First-principles data

Crystal & Method & Net magnetic moment [μB/atom] \\
\hline
cubic NiAs2 & r²SCAN & 0.00 \\